DFT results

| formula | functional | remark | log10 of the forward rate constant in s⁻¹ (200 °C) | log10 of the forward rate constant in s⁻¹ (300 °C) | log10 of the forward rate constant in s⁻¹ (400 °C) | log10 of the backward rate constant in s⁻¹ (300 °C, per site at unit coverages) |
|---|---|---|---|---|---|---|
| CCHCHCHCC(a) → CCCHCHCC(a) + H(a) on the Rh(100) facet | harmonic transition-state theory on r²SCAN+rVV10//rev-vdW-DF2 | the same calculation in rev-vdW-DF2 missed its lab check on barriers | 10.0 | 10.5 | 10.9 | 6.5 |